First-principles data

| Formula | Symmetry | Case | Method | Remark | Result |
|---|---|---|---|---|---|
| In2Pt5 | Cccm | - | r²SCAN | - | density of states within about 0.4 eV of the Fermi level 0.476 states/eV per atom |
| Al2Ag4Mg | R-3m | - | r²SCAN | - | lattice constant a 4.512 Å; lattice constant c 21.04 Å; density 6.847 g/cm³; mean distance to the nearest neighbour 2.648 Å; shortest distance between two atoms 2.622 Å |
| Ga2In3P4Sb(010) surface | Cm | film thickness 6.2 Å | r2SCAN+D3(BJ)-ATM | doubtful: it includes the strain energy of another functional's geometry | surface energy 0.83 J/m² |
| Cu3SrSi2(10-10) surface | P6_3/mmc | film thickness 3.5 Å | vdW-DF-cx | doubtful | work function 3.29 eV |
| body-centered cubic Mo | - | strontium at a substitutional site (Sr_Mo), 1.85% Sr-doped | HSE | - | density of states within about 0.4 eV of the Fermi level 0.475 states/eV per atom |
| Ca8PtIn2 | C2/m | (001) surface, 20.2 Å film | r²SCAN | - | work function 2.92 eV |
| Fe2LaBa3O9 | P-3m1 | - | HSEsol | doubtful: the run may have ended in a false, metastable or unconverged electronic or spin state | largest spin moment on one atom 2.417 μB |
| Ag3Rb2CsAs2 | R-3m | neutral vacancy on the rubidium sublattice (V_Rb), pure-element reservoirs, 32-atom supercell | r²SCAN | - | formation energy 2.15 eV |
| Al3ZrSc12 | P4/mmm | neutral vacancy on the scandium sublattice (V_Sc) (site 3 of 5), pure-element reservoirs, 32-atom supercell | PET-OMat-S (machine-learned potential) | - | formation energy 1.59 eV |
| CoNi3Cu10 | C2 | - | HISS | - | density of states within about 0.4 eV of the Fermi level 0.272 states/eV per atom; spin polarisation near the Fermi level -3.72 %; largest spin moment on one atom 1.950 μB |
| TaNa2CsS4 | I-42m | substitutional cadmium impurity at the sodium site (Cd_Na), sublattice concentration 1/8 | GGA-PBEsol | - | net spin moment of the cell 0.918 μB; largest spin moment on one atom 0.134 μB |
| CoSc7Cl12 | R-3 | neutral cobalt antisite on the chlorine site (Co_Cl) (site 1 of 2), pure-element reservoirs, 40-atom supercell | HSE | doubtful: it includes the strain energy of another functional's geometry | formation energy 5.79 eV |